Q: What does GGA-PBEsol give for Ni7CuAs (P42/mnm)?
A: The volume is 10.8 Å³ per atom.